DFT results

Task: estimate the a search for hops corrected in HSE06 (with a learned potential, which alone relaxed some or all structures) result for Y₂HfO₅ (Pnma) (ion: H, by: interstitial, directions: 1).
Answer: HSE06 diffusion barrier for interstitial hydrogen along the most favourable path 0.43 eV

Task: estimate the a search for hops corrected in HSE06 (with a learned potential, which alone relaxed some or all structures) result for Li2CrO4 (Fd-3m) (ion: H, by: interstitial, directions: 1).
Answer: HSE06 diffusion barrier for interstitial hydrogen along the most favourable path 0.14 eV

Task: estimate the HSE06 (on a learned potential's structures, which DFT didn't relax again where its forces were small, with any size correction from that potential's own relaxations, and in HSE06's lattice) result for anatase (TiO₂) (ion: H, by: interstitial, directions: 1).
Answer: HSE06 diffusion barrier for interstitial hydrogen along the most favourable path 0.52 eV

Task: estimate the a search for hops corrected in HSE06 (with a learned potential, which alone relaxed some or all structures) result for GaAlTiO₅ (Pnma) (ion: H, by: interstitial, directions: 1) (remark: here with no correction for the supercell's size).
Answer: HSE06 diffusion barrier for interstitial hydrogen along the most favourable path 0.25 eV

Q: What does a search for hops corrected in HSE06 (with a learned potential, which alone relaxed some or all structures) give for GdVO4 (I41/amd) (ion: H, by: interstitial, directions: 1)?
A: The HSE06 diffusion barrier for interstitial hydrogen along the most favourable path is 0.36 eV.

Q: What does HSE06 (on a learned potential's structures, which DFT didn't relax again where its forces were small, with any size correction from that potential's own relaxations, and in HSE06's lattice) give for monoclinic Ga₂O₃ (ion: H, by: interstitial, directions: 1)?
A: The HSE06 diffusion barrier for interstitial hydrogen along the most favourable path is 0.37 eV.

Task: estimate the a search for hops corrected in HSE06 (with a learned potential, which alone relaxed some or all structures) result for FeInV2O8 (Pnnm).
Answer: HSE06 diffusion barrier for interstitial hydrogen along the most favourable path 0.09 eV

Task: estimate the a search for hops corrected in HSE06 (with a learned potential, which alone relaxed some or all structures) result for hexagonal GeO₂ (ion: H, by: interstitial, directions: 1).
Answer: HSE06 diffusion barrier for interstitial hydrogen along the most favourable path 0.29 eV